NbMoS3Se (P3m1), +2.4% biaxial strain in the (0001) plane by GFN1-xTB (tight binding) → N(E) within ~0.2 eV of E$_{F}$ 0.788 states/eV per atom, elastic strain energy 9.576 meV/atom, mean in-plane stress σ$_{∥}$ (positive = tensile) 3.419 GPa
NiAl$_{7}$ (Cmmm) by DFT-PBE → N(E) within ~0.2 eV of E$_{F}$ 0.388 states/eV per atom